RbLaNb2O7 (space group Imma), (010) surface, ending in half a plane of Rb over O | DFT-r2SCAN | outer atoms move out from slab middle (Rb): -0.69 Å
Ba₈Sb₄H₂O (space group I4/mmm, #139), (101) facet, terminated by a half layer of BaO over Ba, from the bulk band edges | DFT-HSE06 | electron affinity: 1.43 eV
ScCoGa₂ (space group Cmcm, #63), (010) facet, terminated by Sc over 2 Ga | DFT-r2SCAN | outer atoms move out from slab middle (Sc): -0.31 Å
AgHgVO4 (space group C2), (010) surface, ending in 2 O over 2 O and 2 O and, on the other side, ending in 2 O over Ag2HgV2 | DFT-r2SCAN | mean surface energy: 0.45 J/m² | mean tensile surface stress averaged over directions: 1.5 N/m
AgAu₃Zn₂ (space group Cmmm, #65), (110) facet, terminated by a half layer of Ag over Au | DFT-r2SCAN | outer atoms move out from slab middle (Ag): -0.20 Å
Sr2RhRuO6 (space group R-3), (10-14) surface, ending in 2 O over Sr2RhRuO2 | DFT-r2SCAN | surface energy: 1.36 J/m²
LaP₅ (space group P2₁/m, #11), (011) facet, terminated by P over P, P and P, from the bulk band edges | DFT-HSE06 | ionization potential: 5.04 eV
Ca₂Pt₄P₃ (space group I4̄m2, #119), (114) facet, terminated by Pt over P | DFT-r2SCAN | work function: 4.17 eV
V5SiB2 (space group I4/mcm), (101) surface, ending in V over Si and, on the other side, ending in B over V and V | DFT-r2SCAN | mean surface energy: 3.57 J/m² | mean tensile surface stress averaged over directions: 2.5 N/m
Bi2In2Te5 (space group P-3m1), (10-10) surface, ending in BiTe2 over In2Te | r2SCAN+rVV10 | outer atoms move out from slab middle (Bi): 0.43 Å
beta-Ga₂O₃, silicon on the gallium site adjacent to a vacancy on the oxygen sublattice | DFT-r2SCAN | metastable transition level above valence band (+2/+1): 1.19 eV
double perovskite Cs₂NaErCl₆, cesium on the sodium site | r2SCAN+rVV10 with HSE06 band edges (remark: further charges may be stable; 4f levels left out) | transition level above valence band (+1/0): 1.78 eV | transition level below conduction band (+1/0): 4.93 eV